Computed values

compound	case	theory	remark	result
amorphous Ga-Zn oxide (Ga:Zn = 1:2)	Ga atom (neighbours O at 1.86, 1.99, 1.99 and 2.17 Å; H at 1.63 Å; nearest metal Zn at 2.91 Å; 1.63 Å from the defect) at interstitial H (charge -1; as H on metal; nearest metals Ga at 1.6 Å, Zn at 1.8 Å, Zn at 2.8 Å, Ga at 2.9 Å and Ga at 2.9 Å)	r2SCAN	such values missed their lab check; a learned potential made the glass; usually not the lowest form at this charge	quadrupole coupling C_Q of ⁷¹Ga -32.2 MHz; field-gradient asymmetry η 0.59
amorphous In-Ga-Zn oxide (In:Ga:Zn = 1:2:1)	Ga atom (bonded to 4 O; 2.92 Å from the defect) at an O vacancy holding two H (charge 0; as two H on metals; the missing O was bonded to 1 In, 2 Ga and 1 Zn; nearest metals Zn at 1.9 Å, Ga at 2.0 Å, In at 2.2 Å, Ga at 3.0 Å and Ga at 3.2 Å)	LAK on r²SCAN geometries	such values missed their lab check; a learned potential made the glass; includes a lasting rearrangement of the glass	quadrupole coupling C_Q of ⁷¹Ga 14.3 MHz
amorphous InGaZnO4 generated with a cooling rate of 270 K/ps	Ga atom (bonded to 4 O; to 5 O without the defect; 2.96 Å from the defect) at an O vacancy holding one H (charge -1; as H on metal; the missing O was bonded to 2 In and 1 Ga; nearest metals Zn at 1.5 Å, In at 1.9 Å, Zn at 2.1 Å, Zn at 2.6 Å and Ga at 3.0 Å)	LAK on r²SCAN geometries	such values missed their lab check; a learned potential made the glass; metals trap two of the electrons, and in HSE06 such forms are almost never as stable as charge +1; includes a lasting rearrangement of the glass	quadrupole coupling C_Q of ⁷¹Ga 13.8 MHz
a-In–Ga–Zn–O with cation ratio In:Ga:Zn = 2:2:1	Ga atom (bonded to 4 O; 2.17 Å from the defect) at interstitial H (charge +1; as a hydroxyl; nearest metals Ga at 2.2 Å, Ga at 2.5 Å, Ga at 2.7 Å, In at 2.8 Å and Ga at 3.3 Å)	HSE06 on r²SCAN geometries	such values missed their lab check; a learned potential made the glass	quadrupole coupling C_Q of ⁷¹Ga 13.1 MHz
a-In-Ga-O (cation ratio In:Ga = 3:1)	Ga atom (neighbours O at 1.80, 1.86 and 1.87 Å; H at 1.62 Å; nearest metal In at 3.01 Å; 1.62 Å from the defect) at an O vacancy holding one H (charge +1; as H on metal; the missing O was bonded to 1 In and 2 Ga; nearest metals Ga at 1.7 Å, In at 2.2 Å, Ga at 2.4 Å, Ga at 2.7 Å and Ga at 3.5 Å)	HSE06 on r²SCAN geometries	such values missed their lab check; a learned potential made the glass; the sign means little, as η is near 1	quadrupole coupling C_Q of ⁷¹Ga 14.9 MHz; field-gradient asymmetry η 0.92
a-In-Ga-O (cation ratio In:Ga = 1:1)	Ga atom (bonded to 4 O; 3.54 Å from the defect) at an O vacancy holding one H (charge +1; as H on metal; the missing O was bonded to 3 In; nearest metals In at 2.0 Å, In at 2.2 Å, In at 2.5 Å, Ga at 3.4 Å and In at 3.4 Å)	HSE06 on r²SCAN geometries	such values missed their lab check; a learned potential made the glass	quadrupole coupling C_Q of ⁷¹Ga 27.9 MHz
Ga2O3 in the amorphous phase	Ga atom (bonded to 4 O at 1.83 to 1.89 Å) (the higher in coupling of 2 such), sample 3, generated by quenching, no defect introduced	r2SCAN	such values missed their lab check; a learned potential made the glass	quadrupole coupling C_Q of ⁷¹Ga -11.8 MHz; field-gradient asymmetry η 0.89
amorphous In-Ga-Zn oxide (In:Ga:Zn = 2:1:1)	Ga atom (bonded to 6 O; 2.52 Å from the defect) at interstitial H (charge +1; as a hydroxyl; nearest metals Ga at 2.3 Å, In at 2.4 Å, Ga at 2.5 Å, Ga at 2.8 Å and In at 3.0 Å)	r2SCAN	such values missed their lab check; a learned potential made the glass	quadrupole coupling C_Q of ⁷¹Ga 12.3 MHz; field-gradient asymmetry η 0.40
amorphous In-Ga-Zn oxide (In:Ga:Zn = 1:3:2)	Ga atom (bonded to 4 O at 1.79 to 1.93 Å), defect-free, quenched sample 3	r²SCAN with semicore states	such values missed their lab check; a learned potential made the glass	quadrupole coupling C_Q of ⁷¹Ga -24.0 MHz
a-In–Ga–Zn–O with cation ratio In:Ga:Zn = 1:4:1	Ga atom (bonded to 4 O; 3.67 Å from the defect) at an O vacancy (charge +2; the missing O was bonded to 1 In and 2 Ga; nearest metals Ga at 1.7 Å, Ga at 2.1 Å, In at 2.8 Å, Zn at 3.0 Å and Ga at 3.4 Å)	HSE06 on r²SCAN geometries	such values missed their lab check; a learned potential made the glass	quadrupole coupling C_Q of ⁷¹Ga -11.8 MHz
a-In-Ga-O (cation ratio In:Ga = 2:1)	Ga atom (bonded to 4 O; 2.93 Å from the defect) at an O vacancy holding two H (charge +2; as one H on metal and a hydroxyl; the missing O was bonded to 3 In and 1 Ga; nearest metals In at 2.1 Å, Ga at 2.1 Å, In at 2.4 Å, In at 2.6 Å and In at 3.3 Å)	LAK on r²SCAN geometries	such values missed their lab check; a learned potential made the glass	quadrupole coupling C_Q of ⁷¹Ga 17.3 MHz
a-In–Ga–Zn–O with cation ratio In:Ga:Zn = 3:1:2	Ga atom (bonded to 4 O; 3.50 Å from the defect) at an O vacancy holding two H (charge +2; as one H on metal and a hydroxyl; the missing O was bonded to 2 In and 1 Ga; nearest metals Ga at 1.8 Å, In at 2.2 Å, In at 2.4 Å, Ga at 3.4 Å and Zn at 3.5 Å)	LAK on r²SCAN geometries	such values missed their lab check; a learned potential made the glass; the sign means little, as η is near 1	quadrupole coupling C_Q of ⁷¹Ga 11.1 MHz
a-Ga-Zn-O (cation ratio Ga:Zn = 5:1)	Ga atom (bonded to 4 O; 3.63 Å from the defect) at an O vacancy holding two H (charge +2; as one H on metal and a hydroxyl; the missing O was bonded to 2 Ga and 2 Zn; nearest metals Ga at 1.8 Å, Zn at 2.2 Å, Ga at 2.3 Å, Zn at 2.5 Å and Ga at 3.2 Å)	LAK on r²SCAN geometries	such values missed their lab check; a learned potential made the glass	quadrupole coupling C_Q of ⁷¹Ga 11.1 MHz